DFT results

compound & space group & system & theory & remark & isotropic part of the ¹⁷O hyperfine tensor [MHz] & A$_{dip}$(¹⁷O) (A∥ = A$_{iso}$ + 2A_dip) [MHz] & ¹⁷O nuclear quadrupole coupling e²Qq/h [MHz] & spin density integrated over the atom's Voronoi cell [electrons] \\
\hline
quartz (O$_2$Si) & #154 & P-F pair (P$_\text{Si}$–F$_\text{O}$), charge -1, spin 1/2, about C1 symmetry, nucleus: O with 2 Si at 1.60 to 1.67 Å, 3.69 Å from the atom with the most spin & DD-PBE0 on HSE06 geometries & this charge is never the stable one & -22.5 & -5.02 & -4.92 & 0.033 \\
monoclinic HfO$_2$ & - & H-H pair (H$_\text{i}$–H$_\text{i}$), charge -1, spin 1/2, about Ci symmetry, nucleus: O with 4 Hf at 2.13 to 2.24 Å, 4.08 Å from the atom with the most spin, mean of 2 alike & DD-PBE0 on HSE06 geometries & this charge is never the stable one & -3.19 & -0.74 & -0.60 & 0.007 \\